Simulation summary

According to PET-OMAD-S (machine-learned potential), Cl3ITl2Zn (P2_1) has a transverse speed of sound in a polycrystal of 0.808 km/s and an elastic Debye temperature of 86.26 K.
According to PET-MAD-S 1.6 (machine-learned potential), Ba2Pt3Sb3Sr (R32) has a transverse speed of sound in a polycrystal of 1.626 km/s and an elastic Debye temperature of 177.1 K.
At the MACE-MPA-0 (machine-learned potential) level, AsO6PbSb (P312) shows a transverse speed of sound in a polycrystal of 2.703 km/s and an elastic Debye temperature of 370.3 K.
At the PBEsol level, Zn2SiO4 (zinc silicate) (Pbam) shows a transverse speed of sound in a polycrystal of 3.510 km/s and an elastic Debye temperature of 560.9 K. Measurements on Zn2SiO4 (willemite, R-3) find a Debye temperature of 815 K (298 K, calorimetric, effective value from room-temperature heat capacity).
According to PET-OMat-S (machine-learned potential), AsNbP3Ta3 (Cm) has a transverse speed of sound in a polycrystal of 3.242 km/s and an elastic Debye temperature of 422.8 K.
At the r²SCAN level, Hf2SiGeO8 (Cmmm) shows a transverse speed of sound in a polycrystal of 4.152 km/s and an elastic Debye temperature of 627.9 K.
According to MACE-MPA-0+D3(BJ) (machine-learned potential), GaInO6Sc2 (R3) has a transverse speed of sound in a polycrystal of 3.714 km/s and an elastic Debye temperature of 547.2 K.
At the PET-OMat-S (machine-learned potential) level, CGe3Si4 (P-43m) shows a transverse speed of sound in a polycrystal of 3.624 km/s and an elastic Debye temperature of 454.3 K.
At the GFN1-xTB (tight binding) level, As2Ga4PSb (Pmm2) shows a transverse speed of sound in a polycrystal of 2.469 km/s and an elastic Debye temperature of 281.3 K.
According to GFN1-xTB (tight binding), AlGaPAs (Pm) has a transverse speed of sound in a polycrystal of 2.975 km/s and an elastic Debye temperature of 351.0 K.
According to PBE, Al4MgO8Zn (F-43m) has a transverse speed of sound in a polycrystal of 5.015 km/s and an elastic Debye temperature of 778.1 K.
According to PBE, BaSi8Sr3 (R32) has a transverse speed of sound in a polycrystal of 2.997 km/s and an elastic Debye temperature of 343.8 K.
At the PET-MAD-S 1.6 (machine-learned potential) level, YTi2AlN4 (P-42m) shows a transverse speed of sound in a polycrystal of 4.093 km/s and an elastic Debye temperature of 581.3 K.
According to Stillinger-Weber (force field), Zn2Cd2Se2STe (Pmm2) has a transverse speed of sound in a polycrystal of 2.412 km/s and an elastic Debye temperature of 271.1 K.
At the SevenNet-0+D3(BJ) (machine-learned potential) level, CsI6PtRb (F-43m) shows a transverse speed of sound in a polycrystal of 0.852 km/s and an elastic Debye temperature of 84.05 K.
According to WC, CHf2N (P4/mmm) has a transverse speed of sound in a polycrystal of 3.883 km/s and an elastic Debye temperature of 559.6 K.
At the PBEsol level, Mg4O5Zn (Immm) shows a transverse speed of sound in a polycrystal of 5.123 km/s and an elastic Debye temperature of 799.5 K.
At the MACE-MPA-0 (machine-learned potential) level, Co2CuNi3 (Cm) shows a transverse speed of sound in a polycrystal of 3.086 km/s and an elastic Debye temperature of 459.8 K.
At the SevenNet-l3i5 (machine-learned potential) level, Cd2HgS4Zn (Amm2) shows a transverse speed of sound in a polycrystal of 1.782 km/s and an elastic Debye temperature of 204.9 K.
According to GFN1-xTB (tight binding), Be6TeSe5 (Cm) has a transverse speed of sound in a polycrystal of 3.847 km/s and an elastic Debye temperature of 484.1 K.
According to MACE-MPA-0 (machine-learned potential), HfO4S2Te2Zr3 (P1) has a transverse speed of sound in a polycrystal of 2.240 km/s and an elastic Debye temperature of 293.1 K.
At the PET-MAD-S 1.6 (machine-learned potential) level, Cd4SeTe3 (P-43m) shows a transverse speed of sound in a polycrystal of 1.552 km/s and an elastic Debye temperature of 160.9 K.
According to PBE, Ge2Si3Sn (Imm2) has a transverse speed of sound in a polycrystal of 3.393 km/s and an elastic Debye temperature of 388.2 K.
At the SevenNet-0 (machine-learned potential) level, Sr4HfNb3O12 (P-1) shows a transverse speed of sound in a polycrystal of 3.085 km/s and an elastic Debye temperature of 431.5 K.
According to PET-OMat-S (machine-learned potential), Al4As3P (Pm-3m) has a transverse speed of sound in a polycrystal of 3.212 km/s and an elastic Debye temperature of 406.3 K.
At the MACE-MPA-0 (machine-learned potential) level, BaNbO6SrTi (Pmmm) shows a transverse speed of sound in a polycrystal of 3.889 km/s and an elastic Debye temperature of 543.0 K.
According to PET-OMAD-S (machine-learned potential), AlGa3Ir4 (Im-3m) has a transverse speed of sound in a polycrystal of 2.284 km/s and an elastic Debye temperature of 319.5 K.
At the GFN1-xTB (tight binding) level, Ge4SiSn3 (P-43m) shows a transverse speed of sound in a polycrystal of 2.147 km/s and an elastic Debye temperature of 240.3 K.
At the revPBE level, Si3C5 (P-43m) shows a transverse speed of sound in a polycrystal of 8.192 km/s and an elastic Debye temperature of 1271 K.
At the PET-OMAD-S+D3(BJ) (machine-learned potential) level, HfPb2S6Zr (Pmc2_1) shows a transverse speed of sound in a polycrystal of 2.050 km/s and an elastic Debye temperature of 243.3 K.
According to PET-OMat-S (machine-learned potential), AlAsK2NaP (Ima2) has a transverse speed of sound in a polycrystal of 2.510 km/s and an elastic Debye temperature of 275.7 K.
At the MACE-MPA-0 (machine-learned potential) level, GeO3SSi (P1) shows a transverse speed of sound in a polycrystal of 2.897 km/s and an elastic Debye temperature of 365.9 K.